First-principles data

When orthorhombic PdCoB₂ (space group Pmn2₁) is calculated with PET-OMat-S (machine-learned potential), the formation energy per atom is -0.15 eV/atom.
When monoclinic Zn₃STe₂ (space group Cm) (biaxially strained by -3% in the (010) plane) is calculated with PET-OMat-S (machine-learned potential), the V/N is 25.2 Å^3/atom.
When rhombohedral GeSc₂Te₄ (space group R-3m) is calculated with DFT-PBEsol, the mass density is 5.532 g/cm^3, the mean nearest-neighbor separation is 2.797 Å, the cell length a is 3.861 Å, the lattice constant c is 46.94 Å and the average distance from the Sc site to its 6 nearest neighbors is 3.232 Å.
When rhombohedral ScGa₂AlSe₆ (space group R3) is calculated with DFT-r2SCAN, the direction-averaged hole mass mh (harmonic mean) is 1.071 mₑ.
When tetragonal TaRuCoAl (space group P4mm) is calculated with DFT-PBEsol (remark: doubtful: it includes the strain energy of another functional's geometry), the formation energy per atom is -0.48 eV/atom.
When trigonal Pb₂GeS₂Se (space group P3m1) is calculated with DFT-PBE, the V/N is 25.9 Å^3/atom.
When tetragonal LuNbO₄ (space group I4₁/amd) is calculated with MACE-MPA-0 (machine-learned potential) (remark: without LO-TO splitting), the highest optical phonon frequency at Γ is 884 1/cm.
When Be2LaN2Cl (space group P-6m2) is calculated with PET-MAD-S 1.6+D3(BJ) (machine-learned potential), the V/N is 12.7 Å^3/atom.